crystal & space group & system & functional & result \\
\hline
Mo$_{2}$CdCaO$_{8}$ & I$\bar{4}$ & lattice parameters set to SrCaMo$_{2}$O$_{8}$ values & r2SCAN meta-GGA & mean nearest-neighbour (NN) spacing 1.908 Å; average Cd-site bond length (8 nearest neighbors) 2.516 Å \\
TaRuFeIn & F-43m & on the lattice of TaRuFeAl & r2SCAN meta-GGA & mean nearest-neighbour (NN) spacing 2.608 Å; average In-site bond length (8 nearest neighbors) 2.608 Å \\
B2NSb & - & sheet, +0.75% biaxial strain in its plane & r2SCAN meta-GGA & mean nearest-neighbour (NN) spacing 1.656 Å; thickness excluding van der Waals radii 2.750 Å; shortest bond length from N to its first coordination sphere 1.466 Å; d$_{max}$ from N to its first coordination shell 1.470 Å \\
ordered Ta$_{1.5}$Nb$_{0.5}$O$_{5}$ & Cm & P = 8 GPa & r2SCAN meta-GGA & mean nearest-neighbour (NN) spacing 1.903 Å; shortest bond length from O to its first coordination sphere 1.879 Å; d$_{max}$ from O to its first coordination shell 2.137 Å \\
Cu$_{2}$SrO$_{2}$ & I4$_{1}$/amd & +3% (100) biaxial strain, out-of-plane dimension fixed & r2SCAN meta-GGA & mean nearest-neighbour (NN) spacing 1.995 Å; shortest bond length from O to its first coordination sphere 1.854 Å; d$_{max}$ from O to its first coordination shell 1.863 Å \\
RuOsZr$_{8}$ & P$\bar{1}$ & +1.6% [001] uniaxial strain, lateral dimensions fixed & r2SCAN meta-GGA & mean nearest-neighbour (NN) spacing 2.835 Å; shortest bond length from Os to its first coordination sphere 2.832 Å; d$_{max}$ from Os to its first coordination shell 2.840 Å \\
SnHgAg$_{2}$STe$_{3}$ & Cm & +1.6% (010) biaxial strain, out-of-plane dimension fixed & r2SCAN meta-GGA & mean nearest-neighbour (NN) spacing 2.658 Å; shortest bond length from S to its first coordination sphere 2.450 Å; d$_{max}$ from S to its first coordination shell 2.874 Å \\
ZrSn$_{2}$S$_{3}$Te$_{3}$ & P3m1 & +1.6% [11$\bar{2}$0] uniaxial strain, lateral dimensions fixed & r²SCAN+rVV10 & mean nearest-neighbour (NN) spacing 2.736 Å; shortest bond length from Sn to its first coordination sphere 2.623 Å; d$_{max}$ from Sn to its first coordination shell 2.908 Å \\